Task: estimate the DFT-r2SCAN result for Cu2HgSiTeS3 (Cm).
Answer: total magnetic moment per atom 0.0 μB/atom

Task: estimate the derived from AMSET without the carriers' screening of phonons (r²SCAN's bands fitted to HSE06's, with spin-orbit coupling), and from the phonons' Boltzmann equation (r²SCAN+rVV10) result for Na<sub>2</sub>ZnSe<sub>2</sub> (Ibam, orthorhombic).
Answer: maximum p-type thermoelectric figure of merit at 600 K (κ<sub>L</sub> scaled from 300 K) 0.241

Task: estimate the Boltzmann equation in r²SCAN+U result for ZnCoF<sub>6</sub> (R-3, rhombohedral) (remark: without scattering by spins).
Answer: ratio of maximum to minimum directional lattice thermal conductivity at 300 K from the Boltzmann transport equation with r2SCAN+U 1.33, lowest directional κ<sub>L</sub> at 300 K (r2SCAN+U, phonon BTE) 5.05 W/m-K and r2SCAN+U direction-averaged lattice thermal conductivity κ<sub>L</sub> at 300 K 5.61 W/m-K

Q: What does Boltzmann equation in r²SCAN give for TaOsSb (F-43m, cubic)?
A: The r2SCAN BTE coherent share of κ<sub>lat</sub> at 300 K is 0.19 %, the κ<sub>L</sub> anisotropy (max/min) at 300 K from the r²SCAN phonon BTE is 1.00, the lattice thermal conductivity along the least conductive direction at 300 K (BTE, r2SCAN) is 26.13 W/m-K, the mean phonon Γ/ω at 300 K (r2SCAN BTE) is 0.26 % and the avg. lattice thermal conductivity (LTC) at 300 K with the r2SCAN meta-GGA is 26.1 W/m-K.

Task: estimate the DFT-HSE06 result for CsPt<sub>2</sub>S<sub>3</sub> (R-3m, rhombohedral).
Answer: total magnetic moment per atom 0.0 μB/atom

Q: What does DFT-HSE06 give for CaGa<sub>4</sub>O<sub>7</sub> (C2/c, monoclinic)?
A: The computed E<sub>g</sub> (direct) is 4.45 eV, the mass density is 4.38 g/cm³ and the formation energy ΔE<sub>cp</sub> relative to the most competing phases is -21 meV/atom.

Task: estimate the r²SCAN+rVV10 result for Zn2InSe4 (I-4).
Answer: formation energy -0.6 eV/atom

Q: What does DFT-r2SCAN give for the (1 1 2) facet of HfPtSi (Pnma, orthorhombic)?
A: The work function is 4.5 eV.

Task: estimate the DFT-r2SCAN result for the (1 0 -1) facet of BaV<sub>3</sub>O<sub>8</sub> (P2<sub>1</sub>/m, monoclinic).
Answer: surface formation energy 0.5 J/m2

Q: What does DFT-r2SCAN give for the (001) surface of TaMoN (P4/nmm)?
A: The surface formation energy is 1.4 J/m2.

Q: What does DFT-HSE06 give for Ca<sub>4</sub>Al<sub>2</sub>Si<sub>2</sub>O<sub>11</sub> (Cc, monoclinic) (temperature: 300)?
A: The HSE06 lattice thermal conductivity along the most conductive direction at 300 K is 2.56 W/m-K, the κ<sub>L</sub>,avg (300 K, isotopically pure, BTE, HSE06) is 2.31 W/m-K, the relative weight of the four-phonon channel in the scattering of phonons that carry heat, from HSE06-based Boltzmann transport at 300 K is 17.0 %, the mean free path above which phonons carry half of the heat at 300 K (Boltzmann transport, HSE06) is 1.7 nm, the κ<sub>ph</sub>(300 K) along a from HSE06 Boltzmann transport calculations is 2.31 W/m-K and the bb component of the lattice thermal conductivity tensor at 300 K (BTE with HSE06 force constants) is 2.56 W/m-K.

Task: estimate the DFT-r2SCAN result for Li8TaO6 (P-1).
Answer: frequency of the softest optical mode at the Brillouin-zone center 185 1/cm

Task: estimate the r²SCAN+rVV10 result for the (10-12) facet of cadmium selenide (P3<sub>2</sub>21, trigonal) (remark: perhaps lowered by a distortion).
Answer: surface formation energy 0.4 J/m2

Task: estimate the r²SCANh result for Sr<sub>6</sub>Nb<sub>2</sub>O<sub>11</sub> (P1, triclinic).
Answer: V/N 15 A^3/atom

Task: estimate the Boltzmann equation in PET-MAD, on a structure that the potential relaxed and DFT didn't result for ilmenite-type zinc metagermanate (R-3, rhombohedral) (temperature: 300).
Answer: direction-averaged lattice thermal conductivity at 300 K from the phonon BTE with a machine-learning interatomic potential 9.16 W/m-K, phonon thermal conductivity in the direction of highest conductivity at 300 K from Boltzmann transport calculations with an ML potential 9.89 W/m-K, κ<sub>L</sub> along the lowest-κ direction at 300 K (MLIP, BTE) 7.71 W/m-K, highest-to-lowest directional ratio of lattice thermal conductivity κ<sub>l</sub> at 300 K obtained by solving the BTE with a machine learning potential (MLP) 1.28, Tr(κ<sub>L</sub>)/3 of the isotope-pure crystal at 300 K from the phonon Boltzmann equation with an ML interatomic potential 9.35 W/m-K and average fractional linewidth Γ/ω at T = 300 K from the phonon BTE with an ML potential 1.78 %

Task: estimate the DFT-HSE06 result for gallium vanadate (Cmcm, orthorhombic).
Answer: κ<sub>ph</sub>(300 K) along a from HSE06 Boltzmann transport calculations 13.83 W/m-K, bb component of the lattice thermal conductivity tensor at 300 K (BTE with HSE06 force constants) 10.52 W/m-K, lattice part of the thermal conductivity parallel to c at 300 K (Boltzmann transport theory, HSE06 hybrid DFT) 9.06 W/m-K, mean free path above which phonons carry half of the heat at 300 K (Boltzmann transport, HSE06) 45.2 nm, κ<sub>L</sub>,avg (300 K, isotopically pure, BTE, HSE06) 11.19 W/m-K and relative weight of the four-phonon channel in the scattering of phonons that carry heat, from HSE06-based Boltzmann transport at 300 K 3.9 %